Compound  Space group  System  Method  Remark  Result
PbSi$_2$C$_3$  #186  +1.5% biaxial strain parallel to (11$\bar{2}$0)  PET-OMat-S (machine-learned potential)  -  E$_{strained}$ − E$_{unstrained}$ 6.338 meV/atom; ⟨σ$_∥$⟩ (tension positive) 5.163 GPa
HfSeS  #164  -3% biaxial strain parallel to (0001)  PBE+D3(BJ)  doubtful  E$_{strained}$ − E$_{unstrained}$ 19.14 meV/atom
Ti$_3$Pt$_3$Ge$_2$Si  #156  +1% biaxial strain parallel to (0001), zero out-of-plane strain  PET-OMat-S (machine-learned potential)  -  E$_{strained}$ − E$_{unstrained}$ 3.990 meV/atom; ⟨σ$_∥$⟩ (tension positive) 3.523 GPa
SnGeSi$_{10}$  #8  +1.2% biaxial strain parallel to (001)  SevenNet-0 (machine-learned potential)  -  E$_{strained}$ − E$_{unstrained}$ 2.825 meV/atom; ⟨σ$_∥$⟩ (tension positive) 1.696 GPa
rutile TiO$_2$  -  +1% biaxial strain parallel to (001), zero out-of-plane strain  GFN1-xTB (tight binding)  -  E$_{strained}$ − E$_{unstrained}$ 1.648 meV/atom; ⟨σ$_∥$⟩ (tension positive) 2.787 GPa
InGa2AlO6  R3  -2.25% uniaxial strain along [1-100]  SevenNet-0 (machine-learned potential)  -  E$_{strained}$ − E$_{unstrained}$ 3.810 meV/atom; longitudinal stress in uniaxial tension (+) or compression (−) -5.207 GPa
Ba2YTaO6  Fm-3m  +1% uniaxial strain along [110]  PBE  -  E$_{strained}$ − E$_{unstrained}$ 0.798 meV/atom; longitudinal stress in uniaxial tension (+) or compression (−) 1.828 GPa
hexagonal FeSe  #194  -1.5% biaxial strain parallel to (0001)  PET-OMat-S (machine-learned potential)  -  E$_{strained}$ − E$_{unstrained}$ 2.882 meV/atom; ⟨σ$_∥$⟩ (tension positive) -1.397 GPa
In5Sb4As  R3m  +3% uniaxial strain along [0001], other dimensions held  PET-OMat-S (machine-learned potential)  -  E$_{strained}$ − E$_{unstrained}$ 7.096 meV/atom; longitudinal stress in uniaxial tension (+) or compression (−) 2.121 GPa
AgNa$_4$Cl$_5$  #71  -1.5% biaxial strain parallel to (001)  PBEsol  -  E$_{strained}$ − E$_{unstrained}$ 1.896 meV/atom; ⟨σ$_∥$⟩ (tension positive) -0.802 GPa
wurtzite CuCl  P63mc  +2% biaxial strain in the (0001) plane  PBE  -  E$_{strained}$ − E$_{unstrained}$ 2.840 meV/atom; ⟨σ$_∥$⟩ (tension positive) 1.311 GPa
Al2PAs  R3m  +1% biaxial strain in the (0001) plane  PET-OMat-S (machine-learned potential)  -  E$_{strained}$ − E$_{unstrained}$ 2.291 meV/atom; ⟨σ$_∥$⟩ (tension positive) 1.617 GPa
gamma-Ge3N4  Fd-3m  +2% biaxial strain in the (111) plane  LDA  -  E$_{strained}$ − E$_{unstrained}$ 13.69 meV/atom; ⟨σ$_∥$⟩ (tension positive) 11.52 GPa
HfTiO$_4$  #5  +2% biaxial strain parallel to (001), zero out-of-plane strain  PET-OMat-S (machine-learned potential)  -  E$_{strained}$ − E$_{unstrained}$ 10.58 meV/atom; ⟨σ$_∥$⟩ (tension positive) 6.097 GPa
Sn4Se5S3  Cm  +2% biaxial strain in the (010) plane  PBEsol  -  E$_{strained}$ − E$_{unstrained}$ 4.728 meV/atom; ⟨σ$_∥$⟩ (tension positive) 1.500 GPa
Ba2HfNbO6  P4/mmm  +4.5% shear strain between [001] and [110]  MACE-MPA-0 (machine-learned potential)  -  E$_{strained}$ − E$_{unstrained}$ 6.338 meV/atom; shear stress σ$_s$ 3.132 GPa